Ra2TeF2 (I4/mmm), (100) surface, 4.4 Å film / HSE06 hybrid DFT / valence band maximum below the vacuum level 3.77 eV